Computed values

K3CsH4O4 in P1 | GGA-PBEsol | transverse speed of sound in a polycrystal 1.950 km/s | elastic Debye temperature 266.1 K
HfGeSi2O8 in Immm | GGA-PBEsol | transverse speed of sound in a polycrystal 4.612 km/s | elastic Debye temperature 723.2 K
Mg2Si2AsP3 in C2 | PET-OMAD-S (machine-learned potential) | transverse speed of sound in a polycrystal 3.196 km/s | elastic Debye temperature 384.7 K
Ba2Ga2Al2Se5S3 in P1 | PET-OMat-S (machine-learned potential) | transverse speed of sound in a polycrystal 1.916 km/s | elastic Debye temperature 206.7 K